DFT results

Task: estimate the r2SCAN meta-GGA result for CaLaAlSiO₆ (F4̄3m).
Answer: density 5.44 g/cc, energy above the convex hull of competing phases 93 meV/atom and atomization energy per atom 6.50 eV per atom

Task: estimate the r²SCAN+rVV10 result for NaTaSe₂ (P6₃/mmc).
Answer: density 7.55 g/cc, energy above the convex hull of competing phases -17 meV/atom and atomization energy per atom 4.83 eV per atom

Task: estimate the r2SCAN meta-GGA result for BaZnSiO4 (Pna21).
Answer: density 4.78 g/cc, energy above the convex hull of competing phases 11 meV/atom and atomization energy per atom 5.58 eV per atom

Q: What does r²SCAN+rVV10 give for KTlGa2Te3 (P2/m)?
A: The density is 5.42 g/cc, the energy above the convex hull of competing phases is 11 meV/atom and the atomization energy per atom is 3.01 eV per atom.

Task: estimate the r2SCAN meta-GGA result for NiGa₄Al₅ (P4/mmm).
Answer: density 5.07 g/cc, energy above the convex hull of competing phases 129 meV/atom, atomization energy per atom 3.44 eV per atom and DOS at the Fermi level 0.36 per eV per atom

Task: estimate the r²SCAN+rVV10 result for Cs₂Tl₂PdSn₂Te₉ (Fmmm).
Answer: density 6.38 g/cc, energy above the convex hull of competing phases 25 meV/atom and atomization energy per atom 3.01 eV per atom

Q: What does r2SCAN meta-GGA give for VMnCoGa (F4̄3m)?
A: The density is 7.93 g/cc, the energy above the convex hull of competing phases is 121 meV/atom, the atomization energy per atom is 4.06 eV per atom and the DOS at the Fermi level is 0.44 per eV per atom.

Q: What does r2SCAN meta-GGA give for FeTiN2 (R-3m)?
A: The density is 5.76 g/cc, the energy above the convex hull of competing phases is 61 meV/atom, the atomization energy per atom is 5.73 eV per atom and the DOS at the Fermi level is 0.28 per eV per atom.

Task: estimate the r2SCAN meta-GGA result for Nb4WBe2Si (I4/mcm).
Answer: density 8.49 g/cc, energy above the convex hull of competing phases 19 meV/atom, atomization energy per atom 6.15 eV per atom and DOS at the Fermi level 0.55 per eV per atom

Task: estimate the r2SCAN meta-GGA result for Na₄ScAs (P4/nmm).
Answer: density 1.84 g/cc, energy above the convex hull of competing phases 27 meV/atom, atomization energy per atom 2.37 eV per atom and DOS at the Fermi level 0.37 per eV per atom

Q: What does r²SCAN+rVV10 give for NaBa8Sb7O24 (I-4m2)?
A: The density is 6.68 g/cc and the atomization energy per atom is 5.01 eV per atom.

Task: estimate the r2SCAN meta-GGA result for CaZrSb (P4/nmm).
Answer: density 5.23 g/cc, atomization energy per atom 4.35 eV per atom and DOS at the Fermi level 0.271 per eV per atom

Task: estimate the r²SCAN+U result for β-NiNb₂O₆.
Answer: density 5.51 g/cc and energy above the convex hull of competing phases 23 meV/atom

Task: estimate the r²SCAN+rVV10 result for SiS₂F₁₂ (P3̄).
Answer: density 2.62 g/cc, energy above the convex hull of competing phases 13 meV/atom and atomization energy per atom 3.74 eV per atom

Q: What does r2SCAN meta-GGA give for Ag₃Sn₄SiP₆ (I4̄2m)?
A: The density is 5.42 g/cc, the energy above the convex hull of competing phases is 21 meV/atom and the atomization energy per atom is 3.40 eV per atom.

Task: estimate the rev-vdW-DF2 result for SrCaSbBr (R3m).
Answer: density 4.07 g/cc and energy above the convex hull of competing phases 65 meV/atom

Task: estimate the r²SCAN+rVV10 result for (SF₃)(BF₄) (I222).
Answer: density 1.67 g/cc, energy above the convex hull of competing phases 25 meV/atom and atomization energy per atom 4.06 eV per atom

Q: What does r2SCAN meta-GGA give for Cu3S4 (Fd-3m)?
A: The density is 4.61 g/cc, the energy above the convex hull of competing phases is 154 meV/atom, the atomization energy per atom is 3.45 eV per atom and the DOS at the Fermi level is 0.87 per eV per atom.

Q: What does r2SCAN meta-GGA give for Y₃Pd₈Sb₄ (Fm3̄m)?
A: The density is 9.29 g/cc, the energy above the convex hull of competing phases is 19 meV/atom, the atomization energy per atom is 4.58 eV per atom and the DOS at the Fermi level is 0.59 per eV per atom.

Q: What does r2SCAN meta-GGA give for La₃TaV₂O₁₂ (C2/c)?
A: The density is 5.99 g/cc, the energy above the convex hull of competing phases is 24 meV/atom and the atomization energy per atom is 6.85 eV per atom.

Task: estimate the optB86b-vdW result for Nb₃As₂Te₂ (R3m).
Answer: density 7.63 g/cc, energy above the convex hull of competing phases 41 meV/atom and DOS at the Fermi level 0.53 per eV per atom

Task: estimate the r2SCAN meta-GGA result for NiPtPb2 (P-3m1).
Answer: density 13.55 g/cc, energy above the convex hull of competing phases 38 meV/atom, atomization energy per atom 4.13 eV per atom and DOS at the Fermi level 0.45 per eV per atom

Q: What does r²SCAN+U give for Ba3Cu2O5 (Cmcm)?
A: The density is 6.08 g/cc.

Task: estimate the r2SCAN meta-GGA result for Si₃As₄ (C2/m).
Answer: density 3.60 g/cc, energy above the convex hull of competing phases 44 meV/atom and atomization energy per atom 3.72 eV per atom